Simulation summary

crystal & space group & case & theory & remark & result \\
\hline
NaBaZrBiO₆ & F-43m, no. 216 & -0.5% isotropic strain within the (001) plane & DFT (PBEsol) & - & E_strained − E_unstrained 0.902 meV per atom; average in-plane normal stress (+ tensile, − compressive) -1.735 GPa \\
lead nickel tin sulfide (PbNi₃SnS₂) & R-3m, no. 166 & +2.4% isotropic strain within the (0001) plane & SevenNet-l3i5 (machine-learned potential) & - & E_strained − E_unstrained 4.256 meV per atom; average in-plane normal stress (+ tensile, − compressive) 1.669 GPa \\
SnGeSi₄ & Imm2, no. 44 & -0.75% isotropic strain within the (001) plane & DFT-LDA & - & E_strained − E_unstrained 1.138 meV per atom; average in-plane normal stress (+ tensile, − compressive) -1.091 GPa \\
ordered Hf₀.₅Zr₀.₅O₂ & P-4m2, no. 115 & applied [001]–[110] shear of +1.5% & MACE-MPA-0+D3(BJ) (machine-learned potential) & - & E_strained − E_unstrained 0.049 meV per atom; shearing stress 0.102 GPa \\
titanium(III) bromide & - & nanosheet, in-plane εxx = εyy = -1.5% & PET-OMat-S+D3(BJ) (machine-learned potential) & - & E_strained − E_unstrained 2.361 meV per atom; mean in-plane 2D stress (positive = tensile) -0.626 N/m \\
Zr₂CN & P4/mmm, no. 123 & -2.4% isotropic strain within the (001) plane & SevenNet-l3i5 (machine-learned potential) & - & E_strained − E_unstrained 25.36 meV per atom; average in-plane normal stress (+ tensile, − compressive) -14.14 GPa \\
ordered W₀.₅Mo₀.₅S₂ & P-3m1, no. 164 & (0001) in-plane biaxial strain of +1%, no out-of-plane cell relaxation & SevenNet-0+D3(BJ) (machine-learned potential) & - & E_strained − E_unstrained 3.175 meV per atom; average in-plane normal stress (+ tensile, − compressive) 2.857 GPa \\
Ti₃Ag intermetallic & Pm-3m, no. 221 & (001) in-plane biaxial strain of +2%, no out-of-plane cell relaxation & PET-OMat-S (machine-learned potential) & - & E_strained − E_unstrained 7.410 meV per atom; average in-plane normal stress (+ tensile, − compressive) 3.543 GPa \\
ordered AlAs₀.₅Sb₀.₅ & P-4m2, no. 115 & -1% uniaxial strain parallel to [110] & DFT (PBE) & - & E_strained − E_unstrained 0.534 meV per atom; tension-positive uniaxial stress -0.630 GPa \\
GaAlO3 & R32 & +1% biaxial strain in the (0001) plane & DFT (PBEsol) & - & E_strained − E_unstrained 2.639 meV per atom; average in-plane normal stress (+ tensile, − compressive) 4.911 GPa \\
MgZn3O4 & P3m1 & +1% biaxial strain in the (0001) plane & rigid-ion Morse (force field) & - & E_strained − E_unstrained 1.162 meV per atom; average in-plane normal stress (+ tensile, − compressive) 1.546 GPa \\
cadmium mercury beryllium selenide (CdHgBe₃Se₅) & Imm2, no. 44 & -2.4% uniaxial strain parallel to [100] & vdW-DF2 & doubtful: it includes the strain energy of another functional's geometry & E_strained − E_unstrained 23.74 meV per atom \\
yttrium scandium gallium nitride (YScGaN₃) & P3m1, no. 156 & -1.2% isotropic strain within the (0001) plane & DFT (PBEsol) & - & E_strained − E_unstrained 4.812 meV per atom; average in-plane normal stress (+ tensile, − compressive) -5.467 GPa \\
Hg-1223 (HgBa₂Ca₂Cu₃O₈) & - & (001) in-plane biaxial strain of +1%, no out-of-plane cell relaxation & PET-OMAD-S (machine-learned potential) & - & E_strained − E_unstrained 2.635 meV per atom; average in-plane normal stress (+ tensile, − compressive) 2.812 GPa \\
cubic BaZrO3 & Pm-3m & +4.5% biaxial strain in the (001) plane & MACE-MPA-0 (machine-learned potential) & - & E_strained − E_unstrained 53.63 meV per atom; average in-plane normal stress (+ tensile, − compressive) 11.30 GPa \\
Cs3AgO & P63/mmc & -2% biaxial strain in the (10-10) plane & DFT-LDA & - & E_strained − E_unstrained 2.962 meV per atom; average in-plane normal stress (+ tensile, − compressive) -0.700 GPa \\